Au6InO8Cl [Fm-3m], 197Au nuclear gamma resonance (NGR) spectrum | r2SCAN | quadrupole splitting (QS) at the Au site: 1.58 mm/s | EFG tensor eigenvalue Vzz for Au: 14.4 ×10²¹ V/m² | EFG asymmetry (Au): 0.49
ordered Ba0.25Sr0.75O [Cmmm], vanadium on the strontium site, site 2b at 0.5 0 0 | r²SCAN with HSE06 band edges | configuration-coordinate crossing-point barrier for electron capture by the +3 charge state: 0.12 eV | vertical emission energy for radiative electron capture by the +3 state: 0.80 eV
LaZnGe [I4_1md] | r2SCAN | highest Zn NQR frequency: 2.57 MHz
SrAgSeF [P4/nmm] | HSE06 + spin-orbit coupling | Seebeck coefficient α at 900 K without doping: -618 μV K⁻¹